Simulation summary

HSE gives ordered Sr0.5Ca0.5TiO3 (I-42m, #121) a computed band gap of 3.61 eV.